Computed values

Within optB88-vdW//rev-vdW-DF2, CH<sub>3</sub>CH<sub>2</sub>CH<sub>2</sub>CH adsorbed on the Co/Si-terminated CoSi<sub>2</sub>(110) surface (remark: the same calculation in rev-vdW-DF2 missed its lab check) is found to have a formation energy referenced to gas-phase CH<sub>4</sub> and H<sub>2</sub> of 2.00 eV. Within RPBE//rev-vdW-DF2, atomic H adsorbed on Al-terminated θ-CuAl2(001) precovered with 2.2 Me-amd per nm² (1.83 nm² cell, Me-amd: N,N'-dimethylacetamidinate) (remark: the same calculation in rev-vdW-DF2 missed its lab check on clean surfaces; the layer has a lower arrangement that the search missed) is found to have a reaction energy of formation from gaseous H<sub>2</sub> of -0.12 eV. interstitial O atom in the vicinity of the a-Al<sub>2</sub>O<sub>3</sub>/a-In<sub>3</sub>GaZn<sub>2</sub>O<sub>8</sub> interface (2.6 Å into the amorphous In3GaZn2O8 from interface 2, bonded to 1 O + 1 Zn at charge +1, bonded to 1 Ga + 1 In + 1 Zn at charge -2, Fermi level at the VBM of amorphous In3GaZn2O8, against O2 molecules) was studied in r²SCAN (remark: one site in one model; not checked against measurements), where its E^f (q = 0) equals 0.77 eV. interstitial H near the interface of SiO2 on GaN(1-100) (1.3 Å into the GaN from interface 2, bonded to 1 N at charge +1, bonded to 3 Ga at charge -1, Fermi level at the VBM of GaN, against H2 molecules) was studied in HSE (remark: one site in one model; its depth differs with its charge; not checked against measurements), where its E^f (q = -1) equals 4.96 eV. Within HSE, H_i defect in amorphous In-Sn oxide, cation ratio In:Sn = 1:1 (mean over 7 sites with 1 In + 1 Sn around the site, Fermi level at the conduction band minimum, against ½H2) (remark: a learned potential made the glass; not checked against measurements) is found to have a ΔE<sub>f</sub> for q = -1, considering only hydridic H for q = -1 of 1.76 eV. surface-bound IrO(hfacac) on Ir(100) (hfac: hexafluoroacetylacetonate) was studied in r2SCAN+rVV10//rev-vdW-DF2 (remark: the same calculation in rev-vdW-DF2 missed its lab check), where its energy of formation from Ir(s), H<sub>2</sub>O(g), CH<sub>4</sub>(g), HF(g) and H<sub>2</sub>(g) equals 9.48 eV. Within RPBE//rev-vdW-DF2, CH<sub>2</sub>CHCC surface species on a Ni<sub>2</sub>Al<sub>3</sub>(10-11) slab with aluminum termination (remark: the same calculation in rev-vdW-DF2 missed its lab check) is found to have a formation energy referenced to gas-phase CH<sub>4</sub> and H<sub>2</sub> of 5.24 eV. Ni(CH3CH(CH2)NCHCHNCH(CH3)CH3)(iPr-dad) adsorbed on Al-terminated NiAl(100) (iPr-dad: 1,4-diisopropyl-1,4-diazabutadiene) was studied in rev-vdW-DF2 (remark: this method missed its lab check), where its ΔE<sub>form</sub> (ref. Ni(s), CH<sub>4</sub>(g), NH<sub>3</sub>(g), H<sub>2</sub>(g)) equals 9.48 eV. V_O near the HfO<sub>2</sub>/GaN(0001) interface (3.5 Å into the amorphous HfO2 from interface 2, the N face, (000-1), of GaN against HfO2, at a site bonded to 4 Hf, Fermi level at the VBM of GaN, against O2 molecules) was studied in HISS (remark: one site in one model; includes a wider rearrangement of the stack; a nearby site is lower; a lower state of another sort isn't counted; not converged with the cell's size; a lower structure may be missing; not checked against measurements), where its E^f (q = +2) equals -2.44 eV. F_i defect in amorphous In-Zn oxide, cation ratio In:Zn = 2:1 (at a site where it rests at charge -1 as a fluoride ion, with F bonded to Zn at 1.91 Å, Zn at 2.22 Å, In at 2.37 Å, Fermi level at the conduction band minimum, against ½F2) was studied in HSE (remark: a learned potential made the glass; not checked against measurements; one site in one model; includes a lasting rearrangement of the glass), where its defect formation energy E^f[X^q] for q = -1 equals -2.95 eV. Within RPBE//rev-vdW-DF2, OH adsorbed on Ru/Si-terminated CsCl-type RuSi(110) precovered with 10.3 O per nm² (0.97 nm² cell) (remark: the same calculation in rev-vdW-DF2 missed its lab check on clean surfaces; the surface itself rearranges; the layer rearranges into a lower form than its reference; may include a further rebuilding of the surface) is found to have a formation energy referenced to gas-phase H<sub>2</sub>O and H<sub>2</sub> of -0.43 eV and a weakening of adsorption relative to the clean surface (positive if weaker) of -0.29 eV. Ge_i near the HfO<sub>2</sub>/SiO<sub>2</sub>/Si<sub>0.75</sub>Ge<sub>0.25</sub>(001) interface (Si<sub>0.75</sub>Ge<sub>0.25</sub> strained to Si) (2.3 Å into the amorphous SiO2 from interface 4, the lower (001) face of Si0.75Ge0.25 against SiO2, bonded to 3 O at charge +2, bonded to 1 H + 1 O + 1 Si at charge 0, Fermi level at the VBM of Si0.75Ge0.25, against Ge) was studied in HSE (remark: one site in one model; not checked against measurements), where its E^f (q = +2) equals 2.46 eV and its E^f (q = +1) equals 2.37 eV. Zr(CH3)CpCl2 adsorbed on Al-terminated D023-ZrAl3(110) was studied in optB88-vdW//rev-vdW-DF2 (remark: the same calculation in rev-vdW-DF2 missed its lab check), where its ΔE<sub>form</sub> (ref. Zr(s), CH<sub>4</sub>(g), HCl(g), H<sub>2</sub>(g)) equals 0.61 eV. Within HISS, N-on-O substitution close to the Al<sub>2</sub>O<sub>3</sub>/Al<sub>0.25</sub>Ga<sub>0.75</sub>N(0001) heterointerface (1.1 Å into the amorphous Al2O3 from interface 2, the N face, (000-1), of Al0.25Ga0.75N against Al2O3, at a site bonded to 3 Al, Fermi level at the VBM of Al0.25Ga0.75N, against N2 molecules and O2 molecules) (remark: one site in one model; not checked against measurements) is found to have an E^f (q = +1) of 3.66 eV, an E^f (q = 0) of 4.88 eV and an E^f (q = -1) of 7.48 eV. Within r²SCAN, interstitial H near the interface of amorphous Al2O3 on ZnO(11-20) (2.7 Å into the amorphous Al2O3 from interface 1, bonded to 1 O at charge +1, bonded to 2 Al at charge -1, Fermi level at the VBM of ZnO, against H2 molecules) (remark: one site in one model; not converged with the cell's size; not checked against measurements) is found to have an E^f (q = +1) of -2.65 eV and an E^f (q = 0) of 2.40 eV. Within RPBE//rev-vdW-DF2, atomic Si adsorbed on Si-terminated Mo3Si(110) precovered with 17.7 F per nm² (1.35 nm² cell) (remark: the same calculation in rev-vdW-DF2 missed its lab check on clean surfaces; the surface itself rearranges; the layer rearranges into a higher form than its reference, and a lower one may exist; an adsorbed state may be short-lived) is found to have a formation energy referenced to gas-phase SiH<sub>4</sub> and H<sub>2</sub> of 2.71 eV and a weakening of adsorption relative to the clean surface (positive if weaker) of 3.00 eV. an O vacancy in amorphous In-Ga-Sn-Zn oxide (In:Ga:Sn:Zn = 2:1:1:2) (mean over sites, Fermi level at the conduction band minimum, against ½O2) was studied in HSE (remark: a learned potential made the glass; not checked against measurements), where its defect formation energy E^f[X^q] for q = +2 equals 2.75 eV. Within r2SCAN+rVV10//rev-vdW-DF2, cyclo-CCCCHCHCH adsorbed on Rh(100) (remark: the same calculation in rev-vdW-DF2 missed its lab check) is found to have a formation energy referenced to gas-phase CH<sub>4</sub> and H<sub>2</sub> of 7.80 eV. V_O near the a-La<sub>2</sub>O<sub>3</sub>/a-SiO<sub>2</sub> interface (6.0 Å into the amorphous SiO2 from interface 1, at a site bonded to 2 Si, Fermi level at the VBM of amorphous La2O3, against O2 molecules) was studied in HSE (remark: one site in one model; not checked against measurements), where its E^f (q = +2) equals 5.00 eV, its E^f (q = +1) equals 5.66 eV, its E^f (q = 0) equals 5.60 eV, its E^f (q = -1) equals 11.88 eV and its E^f (q = -2) equals 16.20 eV. interstitial O near the interface of amorphous HfO2 on amorphous InGaZnO4 (4.5 Å into the amorphous InGaZnO4 from interface 2, bonded to 2 O at charge +2, bonded to 1 In + 2 Zn at charge -2, Fermi level at the VBM of amorphous InGaZnO4, against O2 molecules) was studied in r²SCAN (remark: one site in one model; not checked against measurements), where its E^f (q = 0) equals 1.26 eV. interstitial O near the interface of amorphous HfO2 on amorphous InGaZn4O7 (1.0 Å into the amorphous InGaZn4O7 from interface 2, bonded to 2 O at charge +2, bonded to 2 Hf + 1 Zn at charge -2, Fermi level at the VBM of amorphous InGaZn4O7, against O2 molecules) was studied in HISS (remark: one site in one model; the defect moves or rebonds away from this site; not checked against measurements), where its E^f (q = 0) equals 0.63 eV. Within RPBE//rev-vdW-DF2, SiH3SiHSiH3 adsorbed on Co/Si-terminated CoSi(100) precovered with 0.6 iPr-dad per nm² (1.56 nm² cell, iPr-dad: 1,4-diisopropyl-1,4-diazabutadiene) (remark: the same calculation in rev-vdW-DF2 missed its lab check on clean surfaces) is found to have a formation energy referenced to gas-phase SiH<sub>4</sub> and H<sub>2</sub> of -1.97 eV. interstitial O atom in the vicinity of the a-HfO<sub>2</sub>/a-SiO<sub>2</sub> interface (5.3 Å into the amorphous HfO2 from interface 1, bonded to 2 O at charge +2, bonded to 3 Hf at charge -2, Fermi level at the VBM of amorphous HfO2, against O2 molecules) was studied in HSE (remark: one site in one model; not checked against measurements), where its E^f (q = +2) equals -1.31 eV, its E^f (q = +1) equals 0.14 eV and its E^f (q = -1) equals 3.40 eV. Within RPBE//rev-vdW-DF2, Ti(CH<sub>3</sub>) adsorbed on the (131) surface of C54-phase TiSi<sub>2</sub> with mixed Si/Ti termination (lattice parameters a < b < c) (remark: the same calculation in rev-vdW-DF2 missed its lab check) is found to have a formation energy (reference species: Ti(s), CH<sub>4</sub>(g), H<sub>2</sub>(g)) of 0.35 eV. V_O near the a-ZrO<sub>2</sub>/a-SiO<sub>2</sub> interface (3.0 Å into the amorphous ZrO2 from interface 2, at a site bonded to 4 Zr, Fermi level at the VBM of amorphous ZrO2, against O2 molecules) was studied in HSE (remark: one site in one model; a lower structure may be missing; not checked against measurements), where its E^f (q = +2) equals -3.81 eV. Within DD-PBE0, H interstitial in 1:2:4 (Ga:Sn:Zn) amorphous Ga-Sn-Zn oxide (mean over sites, Fermi level at the conduction band minimum, against ½H2) (remark: a learned potential made the glass; not checked against measurements) is found to have a defect formation energy E^f[X^q] for q = +1 of -0.39 eV, a defect formation energy E^f[X^q] for q = -1 of -0.45 eV and a ΔE<sub>f</sub> for q = -1, considering only hydridic H for q = -1 of 0.59 eV. Within HSE, F on O's site in amorphous In-Ga oxide (In:Ga = 1:1) (mean over 7 sites with 1 In + 1 Ga around the defect's anion, Fermi level at the conduction band minimum, against ½F2 and ½O2) (remark: a learned potential made the glass; not checked against measurements; some sites trap no further electrons) is found to have a defect formation energy E^f[X^q] for q = +1 of -0.84 eV. NH2 adsorbed on Mo(321) precovered with 3.6 N(CH3)2 per nm² (1.11 nm² cell) was studied in r2SCAN+rVV10//rev-vdW-DF2 (remark: the same calculation in rev-vdW-DF2 missed its lab check on clean surfaces), where its formation energy referenced to gas-phase NH<sub>3</sub> and H<sub>2</sub> equals -1.39 eV and its weakening of adsorption relative to the clean surface (positive if weaker) equals 0.47 eV. Within HISS, a near-interface carbon interstitial in SiO<sub>2</sub>/4H-SiC(11-20) (1.3 Å into the amorphous SiO2 from interface 2, bonded to 1 C + 1 H + 1 O + 1 Si at charge +2, bonded to 1 O + 2 Si at charge -2, Fermi level at the VBM of 4H-SiC, against graphite) (remark: one site in one model; includes a wider rearrangement of the stack; not checked against measurements) is found to have an E^f (q = -1) of 8.00 eV and an E^f (q = -2) of 12.30 eV. N on Si's site near the interface of pseudomorphic Si0.75Ge0.25 on Si(001) (2.4 Å into the Si from interface 1, at a site bonded to 4 Si, Fermi level at the VBM of Si0.75Ge0.25, against N2 molecules and Si) was studied in HSE (remark: one site in one model; not checked against measurements), where its E^f (q = +1) equals 1.53 eV, its E^f (q = 0) equals 1.66 eV and its E^f (q = -1) equals 2.28 eV. Within optB88-vdW//rev-vdW-DF2, atomic Si adsorbed on Si-terminated NiSi2(111) precovered with 5.2 CH3 per nm² (1.15 nm² cell) (remark: the same calculation in rev-vdW-DF2 missed its lab check on clean surfaces) is found to have a formation energy referenced to gas-phase SiH<sub>4</sub> and H<sub>2</sub> of 0.04 eV and a weakening of adsorption relative to the clean surface (positive if weaker) of 0.13 eV. fluorine substituting for oxygen in amorphous InGaZnO<sub>4</sub> generated with a cooling rate of 3 K/ps (at an O site originally bonded to Zn at 1.96 Å, Ga at 2.02 Å, In at 2.19 Å, In at 2.26 Å, Fermi level at the conduction band minimum, against ½F2 and ½O2) was studied in HSE (remark: a learned potential made the glass; not checked against measurements; one site in one model), where its defect formation energy E^f[X^q] for q = +1 equals -0.78 eV.